## ordered TaAs0.5P0.5 in Imm2
GGA-PBE results
E_f: -0.7 eV/atom

## In2AlBN4 in P3m1, 2:2 superlattice
PET-OMAD-S (machine-learned potential) results
average volume per atom: 12 Å³ per atom

## rhombohedral BiFeO3 in R3c
GGA-PBE results
remark: not the ground state
magnetization M: 0.8 μ_B/atom
experimental value: BiFeO3 (perovskite): saturation moment per atom 0.01 μB (in a saturating field, 5 K, weak ferromagnetism of canted antiferromagnet, epitaxial film, SQUID magnetometry)

## MnFeCo6 in Pmm2, 1:1 superlattice
GGA-PBE results
remark: doubtful
calculated electronic band gap: 0.0 eV

## ordered Hf0.5Ti0.5VCN in P4/mmm, 1:1 superlattice
SCAN results
electronic density of states near the Fermi level (within about 0.4 eV): 0.543 states/eV per atom

## bismuth(III) selenide (Bi2Se3), sheet, bilayer, one layer rotated by 180°, Se directly above Bi
PBE+D3(BJ) results
a: 4.123 Å
mean nearest-neighbour distance: 2.899 Å
vertical distance between the top and bottom atoms: 16.68 Å
centre-to-centre interlayer spacing: 9.657 Å

## ordered InSe0.5S0.5, sheet, parallel-stacked bilayer, S on top of Se
PBEsol+D3(BJ) results
remark: doubtful
conduction band minimum below the vacuum level: 4.3 eV

## Ti4P2IBr in P-6m2, 1 + 1 superlattice
revTPSS results
electronic density of states near the Fermi level (within about 0.4 eV): 0.493 states/eV per atom

## VSnS4 in P2/m
PBE+D3(BJ) results
average volume per atom: 19 Å³ per atom

## ZrTiBr2, sheet, two layers, turned 180°, Br over Ti
LDA (VWN) results
calculated electronic band gap: 0.0 eV

## CaCdCl4 in C2/m
PBE+D3 results
E_f: -1.9 eV/atom

## HfZrSn2O8 in P21, 2 + 2 superlattice
GGA-PBEsol results
directional harmonic mean hole mass ⟨1/mh*⟩⁻¹: 1.812 m_0

## KCuCdS2 in I-4m2
GGA-PBEsol results
remark: doubtful
directional harmonic mean hole mass ⟨1/mh*⟩⁻¹: 1.684 m_0

## HfSeTe, sheet, bilayer, 180° twist, Te on top of Te
PBE+D3(BJ) results
a: 3.806 Å
mean nearest-neighbour distance: 2.737 Å
vertical distance between the top and bottom atoms: 9.851 Å
centre-to-centre interlayer spacing: 6.474 Å

## tin disulfide (SnS2), sheet, bilayer, 180° twist, S on top of S
PBE+D3(BJ) results
a: 3.654 Å
mean nearest-neighbour distance: 2.579 Å
vertical distance between the top and bottom atoms: 9.579 Å
centre-to-centre interlayer spacing: 6.611 Å

## AgGaSeS in P-4, 2:2 superlattice
GGA-PBEsol results
average volume per atom: 23 Å³ per atom